When Y₆C₂NTe₃ (space group C2/m) is calculated with r2SCAN, the DOS at E_F is 0.26 per eV per atom.
When CaFe₃Si₂ (space group P6/mmm) is calculated with r2SCAN, the DOS at E_F is 0.64 per eV per atom.
We ran r2SCAN on Hf₄CoRh₃ (space group I4/mmm) and found that its DOS at E_F is 0.72 per eV per atom.
We ran r2SCAN on Ti₉Co₂Ru₁₈B₈ (space group P4/mbm) and found that its DOS at E_F is 0.34 per eV per atom.